Q: What does PBE+D3(BJ) give for SnPt2S6 (P-31m) (biaxial ε_∥ = -1%, (0001) plane)?
A: The minimum optical phonon frequency ω_min at the Γ point (imaginary modes negative) is 79.06 cm^-1.

Q: What does PET-OMat-S (machine-learned potential) give for Cd3ZnPbSeTe4 (C222)?
A: The minimum optical phonon frequency ω_min at the Γ point (imaginary modes negative) is 18.29 cm^-1.

Q: What does DFT (PBE) give for Li3CaMnP3 (R-3)?
A: The density is 2.381 g cm⁻³, the average nearest-neighbor distance ⟨d_NN⟩ is 2.397 Å, the a-axis length is 6.841 Å, the cell parameter along the c axis is 21.55 Å and the average distance from the P site to its first coordination shell is 2.196 Å.

Task: estimate the DFT (PBEsol) result for ordered Mg0.75Zn0.25S (Pm-3m).
Answer: V/N 17.0 Å³ per atom

Task: estimate the DFT (PBEsol) result for InB3N4 (P-43m).
Answer: isotropic Poisson ratio (VRH) 0.270, empirically estimated Vickers hardness 22.78 GPa, isotropic aggregate V_P 9.506 km/s, transverse acoustic velocity v_T in polycrystalline form 5.337 km/s and Debye temperature from elastic constants 885.4 K

Task: estimate the PBE+D3 result for beta-NaS (P63/mmc) (+3% biaxial strain in the (11-20) plane, other dimensions held).
Answer: ΔE vs. the undeformed cell 7.027 meV/atom and direction-averaged in-plane stress σ_ip (positive for tension) 1.507 GPa

Q: What does PET-OMat-S (machine-learned potential) give for ordered Ge1.5Si1.5N4 (P-6) (pressure: 10 GPa)?
A: The V/N is 11.1 Å³ per atom.

Task: estimate the DFT (PBEsol) result for CoNiSi4 (P4/mmm) (uniaxial ε_[100] = -2.4%, ε_⊥ = 0).
Answer: density of states within about 0.2 eV of the Fermi energy 0.172 states/eV per atom, ΔE vs. the undeformed cell 8.018 meV/atom and tension-positive uniaxial stress -8.252 GPa